TASK run on epsilon-NiIn (No. 191) (remark: not checked against measurements) finished: G/A (ballistic) across (0001) = 0.918 ×10¹⁵ S/m², G/A (ballistic) across (10-10) = 0.333 ×10¹⁵ S/m², G/A (ballistic) across (11-20) = 0.337 ×10¹⁵ S/m², G/A (ballistic) across (10-11) = 0.714 ×10¹⁵ S/m², ballistic conductance per area, mean over all planes = 0.570 ×10¹⁵ S/m²
optB88-vdW//r²SCAN+rVV10 run on bare Cu(111) surface, reaction Ru(tmm)(CO)3 → Ru(CO)3* + tmm* (Ru(tmm)(CO)3 = tricarbonyl(trimethylenemethane)ruthenium) at a full inhibitor layer of aniline (bound by aniline → C6H6N* + ½ H2; 5.4 per nm²), 1.48 nm² cell (remark: not checked against measurements; a structure isn't fully relaxed; a surface atom is drawn up, over an unknown barrier; from a constrained structure, not a true saddle; its electronic state is in doubt) finished: transition-state energy relative to the separated reactants = 2.87 eV, activation barrier relative to the adsorbed state = 3.33 eV, ΔE_TS, inhibited minus uninhibited surface, each at its best site = 2.97 eV
RPBE//rev-vdW-DF2 run on surface reaction SiHI3* → SiI3* + H* on the Ni-terminated δ-Ni2Si(100) surface (axes b < a < c) (remark: not checked against measurements) finished: reaction energy at infinite separation of the adsorbed species = -0.62 eV
DFT-HSE06 run on P42/nmc tetragonal ZrO2, Sc on 18.8% of cation sites, compensating O vacancies on 4.69% of O sites, stress-free, one quasi-random Zr26Sc6O61 cell (remark: the same calculation in r2SCAN+rVV10 missed its lab check) finished: ⟨ε^S⟩, static relative permittivity = 29.3, lowest eigenvalue of the clamped static dielectric tensor = 23.8, ε_2^S (static, ε_1^S ≤ ε_2^S ≤ ε_3^S, principal values) = 30.4, largest principal static dielectric constant at fixed strain = 33.6
DFT-HSE06 run on O on B's site in free-standing monolayer h-BN (remark: the same atoms are lower as another defect; such values missed their lab check) finished: ε(0/+) − E_v = 0.32 eV, Fermi-level position of the +1/0 charge-state transition, with the vacuum level as zero = -6.25 eV, acceptor ionization energy (-/0) = 3.53 eV, Fermi-level position of the 0/-1 charge-state transition, with the vacuum level as zero = -3.04 eV
DFT-HSE06 run on O vacancy with added F near the interface of SiO2 on the polar faces of 4H-SiC, 0.9 Å into the amorphous SiO2 from interface 1, the Si face, (0001), of 4H-SiC against SiO2 (remark: one site in one model; the passivant doesn't stay bonded at the defect) finished: net spin magnetic moment in charge state -1 = 0.00 μB, shortest bond length of the F atom, to Si, charge state -1 = 1.753 angstrom, IAO-based partial atomic charge on F at total charge -1 = -0.56 e
DFT-r2SCAN run on a-InGaZnO (In:Ga:Zn = 4:1:1), O atom (bonded to 3 In and 1 Ga; 2.55 Å from the defect) at interstitial H (charge -1; as a hydroxyl; nearest metals Ga at 2.4 Å, In at 2.6 Å, In at 2.7 Å, In at 2.8 Å and In at 3.2 Å) (remark: such values missed their lab check; a learned potential made the glass; metals trap two of the electrons, and in HSE06 such forms are almost never as stable as charge +1; includes a lasting rearrangement of the glass) finished: nuclear quadrupole coupling constant C_Q of ¹⁷O = 2.42 MHz, electric-field-gradient (EFG) asymmetry η = 0.18
LAK on r²SCAN geometries run on a-InGaZnO4 at a low density of 5.24 g/cm³, Zn atom (neighbours O at 1.86, 1.96 and 1.98 Å; nearest metal Zn at 2.87 Å; 2.13 Å from the defect) at an O vacancy (charge +1; the missing O was bonded to 1 In, 1 Ga and 1 Zn; nearest metals In at 1.8 Å, Zn at 2.1 Å, Ga at 2.8 Å, In at 3.0 Å and Ga at 3.3 Å) (remark: a learned potential made the glass; this form is never the stable one in HSE06) finished: l = 0 component of the spin population in the atom's PAW augmentation sphere = 0.000 electrons, p-orbital spin population in the atom's PAW sphere = 0.004 electrons, d contribution to the atomic spin moment inside the PAW sphere = 0.009 electrons
PBEsol + non-self-consistent spin-orbit coupling on rescaled r²SCAN geometries run on tantalum disilicide (No. 180), free-standing 0.48 nm diameter [2-1-10] nanowire, 6 atoms per repeat, as Ta2Si4, 300 K, current along the wire (remark: not checked against measurements; partly reconstructed from the ideal cut) finished: G_ball (ΔE_F = -0.2 eV) = 0.999 G₀, G_ball (ΔE_F = -0.1 eV) = 0.976 G₀, G_ball (ΔE_F = +0.1 eV) = 2.36 G₀, G_ball (ΔE_F = +0.2 eV) = 2.98 G₀
HISS run on interstitial hydrogen in amorphous indium zinc oxide (In:Zn = 5:1), mean over sites (remark: a learned potential made the glass; leaves out levels buried in the valence band, so may be too shallow) finished: E_KS(H, occupied) − E_C at charge state -1 = -2.27 eV
rev-vdW-DF2//r²SCAN+rVV10 run on bare Ru(0001), reaction MoCl5 → MoCl4* + Cl* at a full inhibitor layer of acetic acid (bound by AcOH → C2H3O2* + ½ H2; 7.6 per nm²), 1.57 nm² cell (remark: not checked against measurements; the adsorbed precursor is ionized, so this holds only at about one per cell; the inhibitors move aside, over an unknown barrier) finished: activation barrier relative to the adsorbed state = 2.35 eV
DFT-r2SCAN run on Ti substituting for Si at the coincidence interface of C54 TiSi2(001) with Ta-terminated WC-type TaN(0001), substituting on the most compressed Si site, one antisite atom per 1.38 nm², matched at 7:19 surface cells, rotated by 4.2°, TaN strained by -1.2% and -1.8%, with a the shortest axis and c the longest (remark: not checked against measurements; an idealized interface, with no sites tried inside the TaN; the host has moments that may be an artifact) finished: solute binding energy relative to a substitutional site in bulk TiSi2, negative if bound = -0.01 eV
ωB97X-D3(BJ) run on gaseous RuO2H, name: hydridodioxoruthenium finished: Hirshfeld atomic charge of Ru = 0.67 e, net charge on each O atom from Hirshfeld population analysis = -0.31 e, Hirshfeld atomic charge of H = -0.06 e, spin population (Hirshfeld) of the ruthenium atom = 0.86, spin population (Hirshfeld) of each oxygen atom = 0.06, spin population (Hirshfeld) of the hydrogen atom = 0.03
RPBE run on single Pt atom adsorbed on the pristine β-Mo2N(001) surface (remark: the same calculation in r2SCAN+rVV10 missed its lab check on barriers) finished: E_d (hopping, easiest direction) = 1.591 eV, adatom migration barrier for hopping in the second most favourable direction = 1.603 eV
B2GP-PLYP-D3(BJ)//ωB97X-D3(BJ) run on the gas-phase ion-pair formation e⁻ + Nb(OMe)2 → Nb(OMe)⁺ + OCH3⁻ + e⁻ (remark: not checked against measurements) finished: reaction threshold energy from thermochemistry at 0 K = 9.85 eV
ωB97X-D3(BJ) run on gaseous GaCl3(PMe3)⁻, doublet, anion of: trichloro(trimethylphosphine)gallium finished: ZPE correction = 3.212 eV
transition-state theory on HSE06-D3(BJ)//r²SCAN+rVV10 run on Si(100)-2×1:H, with a single H on every dimer atom, reaction Si-H* + Si3H8 → Si-SiH2(SiH3)* + SiH4, 1.18 nm² cell, gas at 10 Pa (remark: r2SCAN+rVV10 missed its lab check on sticking probabilities; with estimated vibrations) finished: log10 of the net rate per site in s⁻¹ at 150 °C, ignoring competing reactions = -19.8, log10 of the net rate per site in s⁻¹ at 250 °C, ignoring competing reactions = -16.2, log10 of the net rate per site in s⁻¹ at 350 °C, ignoring competing reactions = -13.7, log10 of the net rate per site in s⁻¹ at 450 °C, ignoring competing reactions = -11.9
PBE0-D3(BJ)//ωB97X-D3(BJ) run on gas-phase bond fission of HfFCl yielding HfCl + F (remark: not checked against measurements) finished: bond dissociation energy at 0 K = 6.75 eV
HSE06 on r²SCAN geometries run on Ga2O3 with an amorphous structure, O atom (neighbours Ga at 1.77 Å (which has 4 O), Ga at 1.89 Å (5 O), Ga at 1.96 Å (3 O); 3.34 Å from the defect) at an O vacancy holding one H (charge -1; as H on metal; the missing O was bonded to 3 Ga; nearest metals Ga at 1.7 Å, Ga at 1.9 Å, Ga at 2.3 Å, Ga at 3.4 Å and Ga at 3.6 Å) (remark: such values missed their lab check; a learned potential made the glass; metals trap two of the electrons, and in HSE06 such forms are almost never as stable as charge +1) finished: nuclear quadrupole coupling constant C_Q of ¹⁷O = 4.89 MHz, electric-field-gradient (EFG) asymmetry η = 0.50
r²SCAN + Boltzmann transport with electron-phonon scattering run on Zr2Ag (No. 139) (remark: this method missed its lab check) finished: a-axis phonon-limited resistivity at 295 K = 27.9 micro-ohm cm, phonon-limited electrical resistivity along c at 295 K = 21.5 micro-ohm cm, resistivity due to phonon scattering at T = 295 K (1/σ_avg, with σ averaged over directions) = 25.4 micro-ohm cm, EMFP at 295 K (ρλ product / phonon-limited resistivity) = 6.65 nm
HSE06 + a hydrogenic model with r²SCAN's band mass run on tausonite (strontium titanium oxide), W_Ti (remark: spin-orbit coupling matters here, and is left out; less sure for a partly filled d or f shell; the host's gap is unsure) finished: ε(+/2+) − E_v = 3.33 eV, E_c − ε(+/2+) = 0.00 eV, ε(0/+) − E_v = 3.33 eV, donor ionization energy (0/+) = 0.00 eV
DFT-r2SCAN run on germanium-I, H_i–B_Ge complex, at the measured lattice, charge 0, atom: Ge with 1 H at 1.74 Å, 3 Ge at 2.44 Å and 1 B at 3.04 Å, 1.7 Å from the defect finished: net Bader charge on Ge in the ground state = 0.20 e, Δq_Bader(Ge) relative to the pristine bulk = 0.20 e
RPBE//rev-vdW-DF2 run on SiH3F* → SiH2F* + H* on the Si-terminated Mo5Si3(110) surface (remark: not checked against measurements) finished: reaction energy at infinite separation of the adsorbed species = -0.69 eV
ωB97M-V/C-PCM//B3LYP-D4 run on aqueous cleavage of the Si-N bond of Si(NH2)2(OH)-NHSiH3 (a cluster model of silicon nitride) by water (helped by acetic acid), 3 further explicit waters, etchant at 1 mol/L, associative path (remark: this method missed its lab check) finished: Gibbs free energy of the product complex relative to the separated reactants at 25 °C = -65.1 kJ mol⁻¹